Calculated properties

LaTi₂BiO₆ in R32, no. 155, (0001) in-plane biaxial strain of +1.6% by PBEsol => theoretical band gap 0.00 eV
Hf2Au in I4/mmm, -0.75% uniaxial strain along [100] by revTPSS => theoretical band gap 0.00 eV
MnN in Fm3̄m, no. 225 by HSE06 => theoretical band gap 0.00 eV
BaAl₂ZrO₆ in P4/mmm, no. 123 by r²SCAN => theoretical band gap 2.11 eV
AuNiIn₈ in C222, no. 21 by PBE => theoretical band gap 0.00 eV
Ga5InAs6 in P3m1 by rSCAN => theoretical band gap 0.44 eV
LaYV₂O₈ in I4̄m2, no. 119, shear strain of +1.12% between the [110] and [001] directions by optB88-vdW => theoretical band gap 2.93 eV
CuAu-ordered Al₀.₅Ga₀.₅As in P4̄m2, no. 115, uniaxial strain ε = -1% along [100] by LDA => theoretical band gap 0.93 eV
Sr2PbMoO6 in Fm-3m by PBEsol => theoretical band gap 0.33 eV
GeSi2C2Sn in Cm by PBEsol => theoretical band gap 0.00 eV
YScInN₃ in I4mm, no. 107 by SCAN => theoretical band gap 1.07 eV
Cd₃MgZn₂O₆ in P31m, no. 157, uniaxial strain ε = -0.5% along [112̄0] by r²SCAN => theoretical band gap 0.76 eV